First-principles data

| Compound | System | Theory | Remark | Result |
|---|---|---|---|---|
| clean (100) surface of TiN | reaction [C5H9O2]* + Mo(CO)6 → [C5H9O2]Mo(CO)5* + CO at a full inhibitor layer of pivalic acid (bound by tBuCOOH → C5H9O2* + ½ H2; 3.9 per nm²), slab cell with a surface area of 1.78 nm² | rev-vdW-DF2//r2SCAN+rVV10 | not checked against measurements; from a constrained structure, not a true saddle; its electronic state is in doubt; the reference layer relaxed to a lower form | activation barrier (from the adsorbed state) 5.80 eV |
| (0001) surface of wurtzite CoO bearing 5.7 bridging OH groups per square nanometre, representing cobalt native oxide | reaction O-H* + HfCp2Me2 → O-Hf(C5H5)Me2* + CpH (HfCp2Me2 = bis(cyclopentadienyl)dimethylhafnium), slab cell with a surface area of 1.40 nm² | rev-vdW-DF2//r2SCAN+rVV10 | r2SCAN+rVV10 missed its lab check on barriers; a lower path may exist; this method nearly closes the oxide's gap | activation barrier (from the adsorbed state) 1.11 eV; transition-state energy (relative to the separated reactants) 0.47 eV |
| amorphous HfO2 with 6.7 OH per 100 Å² of surface | reaction CHO2* + H2O → HCOOH + OH* at a full inhibitor layer of HCOOH (bound by HCOOH + OH* → CHO2* + H2O; 6.7 per nm²), slab cell with a surface area of 1.19 nm² | rev-vdW-DF2//r2SCAN+rVV10 | r2SCAN+rVV10 missed its lab check on layers' densities and losses; a higher saddle may lie on the way; an unconfirmed saddle; one patch of a glass that a learned potential made | activation barrier (from the adsorbed state) 1.20 eV; transition-state energy (relative to the separated reactants) 0.58 eV |
| amorphous WO3 with an OH density of 4.1 nm⁻², as a model of native W oxide | reaction C5H13O2Si* + H* → C3H8 + C2H6O2Si* at a full inhibitor layer of trimethoxy(propyl)silane (bound by Si(nPr)(OMe)3 + H* → SiC5H13O2* + CH4O; 2.0 per nm²), slab cell with a surface area of 1.46 nm² | rev-vdW-DF2//r2SCAN+rVV10 | r2SCAN+rVV10 missed its lab check on layers' densities and losses; a higher saddle may lie on the way; a lower path may exist; one patch of a glass that a learned potential made | activation barrier 2.06 eV |